Calculated properties

## CoCu2Sb8 [P-1, No. 2]
hybrid DFT (HSE06) results
calculated bandgap: 0.0 eV

## Nb3Mo3SnGe [R3, No. 146]
HISS results
volume: 16 A^3/atom

## alpha-tetrathiafulvalene (C6H4S4) [P21/c], +1.5% biaxial strain in the (001) plane, other dimensions held
BEEF-vdW results
calculated lowest direct band-gap energy E_dir: 1.431 eV

## Sr3ZrTiRuO9 [Amm2, No. 38]
DFT (r2SCAN) results
E_form: -3.0 eV per atom

## InS [Pnnm], +0.5% uniaxial strain along [001]
DFT (PBEsol) results
remark: doubtful: it relaxed to a cell whose proportions differ from the given one's by over 8%
electron effective mass: 0.24 mₑ
experiment: unstrained InS (orthorhombic, Pnnm): electron mass 0.4 m_e

## Mo2S2SeTe [P3m1, No. 156]
r²SCAN+D3(BJ) results
calculated bandgap: 0.6 eV

## Co3Pd [Pmmn], on the lattice of Co3Ni
hybrid DFT (HSE06) results
density of states within about 0.2 eV of the Fermi energy: 0.312 states/eV per atom
spin polarization P close to the Fermi level: -49.29 %
largest local spin magnetic moment μ_spin: 2.097 μ_B

## SnSSe [Pm, No. 6]
r²SCAN+rVV10 results
volume: 25 A^3/atom

## tetragonal WO3 [P4/ncc, No. 130], [001] axis strained uniaxially by +1.5%
hybrid DFT (HSE06) results
calculated lowest direct band-gap energy E_dir: 2.231 eV
median energy of optical transitions: 5.986 eV
experiment: unstrained WO3 (P21/c): smallest direct gap 3.5 eV (direct optical gap, photoelectrochemical)

## ZrSiC2 [Pmm2]
DFT (PBEsol) results
volume: 12 A^3/atom

## Cu2GeSe3 [Cc, No. 9], +1.2% [100]/[010] shear strain
DFT (PBEsol) results
E(ε) − E(0): 0.315 meV/atom
stress in shear: 0.395 GPa

## PdV7Ge4 [P-3m1, No. 164]
MACE-MPA-0 (machine-learned potential) results
K_0: 163 GPa

## BeHg3Se2Te2 [Cmm2]
DFT (PBEsol) results
remark: without LO-TO splitting
ω_max(Γ): 456 cm⁻¹

## YGaAl2N4 [C2/m, No. 12], at the lattice parameters of InGaAl2N4
hybrid DFT (HSE06) results
remark: doubtful
hole effective mass m_h* harmonically averaged over directions: 0.543 mₑ

## Co8NiPd [P3m1]
PET-OMat-S (machine-learned potential) results
elastic modulus C44: 73.86 GPa
isotropic Poisson ratio (VRH): 0.271
isotropic aggregate V_P: 5.519 km s⁻¹
polycrystalline transverse sound velocity: 3.093 km s⁻¹
θ_D from elastic constants: 455.9 K

## Hf2NbSe3Te3 [P3m1], -2% biaxial strain in the (0001) plane
r²SCAN+rVV10 results
cell parameter a: 3.681 Å
unit cell dimension c: 19.84 Å
crystallographic density D_x: 7.631 g/cm^3
average nearest-neighbor distance: 2.724 Å
shortest Se–neighbor distance in the first coordination shell: 2.619 Å
largest Se–ligand distance in the first coordination shell: 2.653 Å